At the r²SCAN level, anti-bixbyite zinc nitride shows an enthalpy of formation of -0.03 eV/atom. Experiment gives Zn3N2 (Ia-3) a formation enthalpy of -5.4 kcal/mol, or -0.0468 eV/atom (298.15 K).

At the r2SCAN + spin-orbit coupling level, positive charge carriers (holes) in CsK(ClO4)2 [No. 166] (remark: The holes are so heavy that they may hop rather than move in bands, which the calculation assumes) shows a Seebeck coefficient at 600 K and a carrier concentration of 1e+18 cm⁻³ of 896 μV K⁻¹, a Seebeck coefficient at 600 K and a carrier concentration of 1e+19 cm⁻³ of 698 μV K⁻¹, a Seebeck coefficient at 600 K and a carrier concentration of 1e+20 cm⁻³ of 499 μV K⁻¹ and a Seebeck coefficient at 600 K and a carrier concentration of 1e+21 cm⁻³ of 301 μV K⁻¹.

According to r²SCAN, HfTiO4 [P2/c] (at 300 K) has a frequency at which the normalised accumulated lattice thermal conductivity reaches 50% of 79 1/cm and a frequency at which the normalised accumulated lattice thermal conductivity reaches 90% of 375 1/cm.

At the r²SCAN level, GaAl3N4 [No. 6] (remark: signs depend on the cell's orientation) shows an ionic Pockels tensor component r11^ion of 1.43 pm/V, an ionic Pockels tensor component r31^ion of -0.74 pm/V, an ionic Pockels tensor component r21^ion of -0.72 pm/V, an ionic Pockels tensor component r62^ion of -0.48 pm/V, an ionic Pockels tensor component r53^ion of -0.49 pm/V and an ionic Pockels tensor component r23^ion of 0.05 pm/V.

At the r2SCAN + spin-orbit coupling level, positive charge carriers (holes) in Li2SnS3 [No. 15] shows a Seebeck coefficient at 300 K and a carrier concentration of 1e+18 cm⁻³ of 695 μV K⁻¹, a Seebeck coefficient at 300 K and a carrier concentration of 1e+19 cm⁻³ of 497 μV K⁻¹, a Seebeck coefficient at 300 K and a carrier concentration of 1e+20 cm⁻³ of 301 μV K⁻¹ and a Seebeck coefficient at 300 K and a carrier concentration of 1e+21 cm⁻³ of 118 μV K⁻¹.

At the r²SCAN level, Zr2O(AsO4)2 [No. 12] shows an rms vibrational amplitude of zirconium along a single axis at T = 0 K of 0.034 Å, an rms vibrational amplitude of arsenic along a single axis at T = 0 K of 0.035 Å and an rms vibrational amplitude of oxygen along a single axis at T = 0 K of 0.062 Å.

At the r²SCAN level, CaTeF6 [Fm-3m] (remark: has imaginary modes; without LO-TO splitting) shows a maximum zone-center phonon frequency (no LO-TO splitting) of 576 1/cm.

According to r²SCAN, sulvanite-type copper tantalum sulfide [No. 215] (600 K) has a cutoff frequency for 50% of the phonon heat transport in 100 nm grains of 48 1/cm and a cutoff frequency for 90% of the phonon heat transport in 100 nm grains of 76 1/cm.